| Crystal | Space group | Theory | Remark | Heat of formation [eV per atom] |
|---|---|---|---|---|
| Al3As2Bi | I-4m2 | GGA-PBE | doubtful: it includes the strain energy of another functional's geometry | -0.25 |